Simulation summary

SrDy2S4 [Pnma, #62]; r²SCAN; electric field gradient Vzz at Sr: 0.101 ×10²¹ V/m²; asymmetry parameter η of the Sr EFG tensor: 0.76; Sr NQCC (absolute value): 0.746 MHz; highest zero-field quadrupole resonance frequency of the Sr nuclei: 0.118 MHz
LuZn3GaO6 [R3m, #160]; r²SCAN; electric field gradient Vzz at Lu: 17.8 ×10²¹ V/m²; asymmetry parameter η of the Lu EFG tensor: 0.00; Lu NQCC (absolute value): 1502 MHz; highest zero-field quadrupole resonance frequency of the Lu nuclei: 322 MHz; electric field gradient Vzz at Ga: -6.38 ×10²¹ V/m²; asymmetry parameter η of the Ga EFG tensor: 0.00